Calculated properties

| Compound | Space group | Method | Result |
|---|---|---|---|
| Ti$_{2}$Ta$_{3}$W | P$\bar{1}$, No. 2 | r²SCAN | nearest neighbours (Ti–W) 2.69 Å; nearest neighbours (Ta–W) 2.70 Å |
| LaSc4Zn5 | P4/mmm | r²SCAN | states at the Fermi level per eV per atom of its element (La 5d) 1.54; states at the Fermi level per eV per atom of its element (La 4f) 0.16; states at the Fermi level per eV per atom of its element (Sc 3d) 1.20; states at the Fermi level per eV per atom of its element (Zn 3d) 0.019 |
| PdTi2Se6 | C2/m | r2SCAN+rVV10 | interband ε2 (3 eV) 12; interband ε2 (5 eV) 6.8 |
| Dy7C2OI12 | P-1 | r2SCAN+rVV10 | other spins edge below the valence band top 1.27 eV; other spins edge above the conduction band bottom 0.50 eV |
| Sr4TiMo3O12 | P2/m | r2SCAN+U | energy above hull 1 meV/atom; density 5.78 g/cm³ |
| Rh$_{6}$IrPt | P4/mmm, No. 123 | r²SCAN | volume 14 Å³ per atom |
| CeP | Fm-3m | r2SCAN+rVV10 | magnetisation 0.20 T; spin polarisation at Fermi level 86 % |
| Zr4ZnC2S | P-6m2 | r²SCAN | permittivity at 633 nm (ε1) 0.76; permittivity at 633 nm (ε2) 12 |
| RbTl2F3 | Pmc21 | r2SCAN+rVV10 | electrons per atom (filled shells, F 2p) 5.7; band centre from the valence band top (filled shells, F 2p) -2.55 eV |
| ordered RuTe$_{1.5}$Se$_{0.5}$ | Pm, No. 6 | r2SCAN+rVV10 | field gradient Vzz (Se) -13.3 ×10²¹ V/m²; field gradient's asymmetry (Se) 0.55 |
| Na2C2 | I41/acd | r²SCAN | bulk modulus 32 GPa |
| Mg$_{2}$Ga$_{2}$SeS$_{4}$ | P$\bar{3}$m1, No. 164 | r2SCAN+rVV10 | electron density of states mass 0.24 m_e; effective density of conduction states at 300 K 2.9e+18 per cm³; distance to the next conduction band 0.29 eV; hole mass 1.2 m_e; hole density of states mass 2.8 m_e; effective density of valence states at 300 K 1.2e+20 per cm³ |